Calculated properties

Task: estimate the r2SCAN result for N trapped at a vacancy of Si in TiSi2 in Fddd (N next to 1 Si and 3 Ti).
Answer: shortest N-Si interatomic distance 1.79 Å, shortest N-Ti interatomic distance 1.90 Å and N offset from the closest perfect-lattice Si position (a vacancy) 1.19 Å